Computed values

Calculations on orthorhombic Rb2Co2PtS4 [Fmmm] with r²SCAN yield a total magnetic moment per atom of 0.0 μ_B/atom.
Calculations on monoclinic BaRh2As2 [C2/c] with r²SCAN yield a zz component of the As electric-field-gradient tensor in its principal axis system of -7.58 ×10²¹ V/m², an As quadrupolar asymmetry parameter η_Q of 0.31, an absolute value of eQV_zz/h at the arsenic nucleus of 57.0 MHz and an As NQR frequency ν_NQR (highest line) of 29.0 MHz.
Calculations on YAgGe2S6 [C2/c] with r2SCAN shifted to the HSE06 gap yield a long-wavelength refractive index of 2.48, a high-frequency dielectric constant of 6.16, a refractive index at 589 nm of 2.67, a long-wavelength birefringence of 0.072, a Δn(589 nm) of 0.086 and an absorption threshold for vertical transitions at α = 1 μm⁻¹ of 2.67 eV.
With r²SCAN, we obtain for orthorhombic VFeP [Pnma] a ρλ along the worst axis of 125 ×10⁻¹⁶ Ω m².
Calculations on monoclinic Tl2PuI2Br4 [C2/m] with r2SCAN+U yield an average net Bader charge per Tl atom of 0.73 e, an average net Bader charge per Pu atom of 2.01 e, an average net Bader charge per I atom of -0.52 e and an average net Bader charge per Br atom of -0.61 e.
With r2SCAN+rVV10, we obtain for K4CuAgAs2 [C2/m] a ⟨V_Bader⟩(K) of 22.6 Å3, a ⟨V_Bader⟩(Cu) of 24.2 Å3, a ⟨V_Bader⟩(Ag) of 30.4 Å3 and a ⟨V_Bader⟩(As) of 39.5 Å3.
With r²SCAN, we obtain for cubic V6IrAl [Pm-3] a vanadium 3d density of states at the Fermi energy per eV per vanadium atom of 0.96, an iridium 5d density of states at the Fermi energy per eV per iridium atom of 0.20 and an aluminum 3p density of states at the Fermi energy per eV per aluminum atom of 0.11.
Calculations on orthorhombic CsCu2Br2Cl [Cmcm] with HSE06 yield a calculated bandgap of 3.3 eV.
With r²SCAN, we obtain for Y2Cu2Au [P4/mbm] an enthalpy of formation of -0.4 eV atom⁻¹.
With HSE06, we obtain for monoclinic Li2Ba2NpS5 [C2/m] a calculated bandgap of 2.7 eV.
Calculations on orthorhombic Ca2CuIrN2 [Pmmm] with r²SCAN yield a 3d orbital population per Cu atom (occupied states) of 9.5, a copper 3d band centre (filled states only, Fermi level at zero) of -2.99 eV, a 5d orbital population per Ir atom (occupied states) of 7.7, an iridium 5d band centre (filled states only, Fermi level at zero) of -2.62 eV, a 2p orbital population per N atom (occupied states) of 4.5 and a nitrogen 2p band centre (filled states only, Fermi level at zero) of -4.01 eV.
Calculations on orthorhombic Ti2MoSi6 [C222] with r²SCAN yield a zz component of the Ti electric-field-gradient tensor in its principal axis system of -1.89 ×10²¹ V/m², a Ti quadrupolar asymmetry parameter η_Q of 0.84, an absolute value of eQV_zz/h at the titanium nucleus of 11.3 MHz, a Ti NQR frequency ν_NQR (highest line) of 2.23 MHz, a zz component of the Mo electric-field-gradient tensor in its principal axis system of 2.33 ×10²¹ V/m² and a Mo quadrupolar asymmetry parameter η_Q of 0.09.
With r2SCAN+rVV10, we obtain for monoclinic Cd2TcI8 [C2/m] an average net Bader charge per Cd atom of 0.82 e, an average net Bader charge per Tc atom of 1.01 e and an average net Bader charge per I atom of -0.33 e.
With r²SCAN, we obtain for orthorhombic Ca2Co2AlC [Immm] a calculated bandgap of 0.0 eV.
With r²SCAN, we obtain for orthorhombic Hf [Cmcm] an enthalpy of formation of 0.0 eV atom⁻¹.
Calculations on rhombohedral Y6AsO12 [R-3] with r²SCAN yield a total magnetic moment per atom of 0.1 μ_B/atom.
Calculations on orthorhombic Ba3Au3As2 [Cmcm] with r2SCAN+rVV10 yield a cell volume per atom of 29 Å3/atom.
With HSE06, we obtain for hexagonal Cs5CaNi4F15 [P63/mmc] a calculated smallest valence-to-conduction band separation at the same k-point of 6.33 eV.
With HSE06, we obtain for monoclinic Sr2LaUO6 [P21/c] a calculated smallest valence-to-conduction band separation at the same k-point of 3.90 eV.
With r²SCAN, we obtain for monoclinic MgB2O4 [C2/c] a dE_g/dP of 81.1 meV/GPa, a calculated hydrostatic deformation potential of the gap (dE_g/dlnV) of -12.8 eV, a calculated derivative of the smallest direct gap with respect to ln V of -12.8 eV and a bulk modulus B of 157 GPa.
With HSE06, we obtain for rhombohedral Rb3Tl3HgCl8 [R-3m] a calculated bandgap of 3.8 eV.
Calculations on tetragonal La2MgNi3Ge4 [P-4m2] with r²SCAN yield a L* of 72, a colour parameter a* of -1, a CIELAB yellow-blue coordinate b* of 1 and a chroma (C*_ab) of 1.
With r²SCAN, we obtain for AgAu2Zn6 [C2/m] an unscreened Drude ħω_p of 7.79 eV, a smallest principal value of unscreened ħω_p of 6.79 eV, an energy of the lowest-lying plasmon of 10.22 eV, a plasmonic figure of merit −ε′/ε″ at 633 nm of 1.4, a solar absorptance α_s (opaque) of 20 % and a visible light transmittance of a 10 nm film of 29 %.
Calculations on Na2TlCu2Cl6 [P-1] with HSE06 yield a calculated bandgap of 0.2 eV.